## GaCu$_3$CdMg [P6$_3$mc]
PET-OMAD-S (machine-learned potential) results
cell volume per atom: 14 Å3/atom

## 4H-Ag, +2% strain applied along the [11$\bar{2}$0] axis
SCAN results
DOS within ~0.2 eV of E$_F$: 0.262 states/eV per atom
mean Fermi velocity ⟨v$_F$⟩: 14.30 10⁵ m/s
energy difference ΔE with respect to the unstrained lattice: 0.945 meV per atom
uniaxial stress (+ tensile, − compressive): 1.470 GPa